First-principles data

Within PBEsol, lithium magnesium chromium oxide (Li3Mg2Cr3O8) (space group F222) is found to have a formation energy of -2.25 eV per atom. Within BEEF-vdW, MnScO2F (space group Cc) is found to have a mean atomic volume of 12.6 Å³ per atom. Within r2SCAN+rVV10, rubidium silver iron chloride (Rb2AgFeCl6) (space group Fm-3m) is found to have a density ρ of 3.57 g/cc, a decomposition energy (negative if stable) of -25 meV atom⁻¹ and a cohesive energy per atom of 3.35 eV per atom. cesium sodium zirconium selenide (CsNaZrSe3) (space group Cmcm) was studied in r2SCAN, where its net magnetization equals 0.00 Bohr magnetons per atom.